* (100) surface of rock salt (Fm-3m) GaN, with water at a chemical potential of -1.0 eV from a free molecule's energy at 0 K, lowest termination found: r2SCAN+rVV10 (remark: this method missed its lab check) surface energy per unit area -0.28 J m-2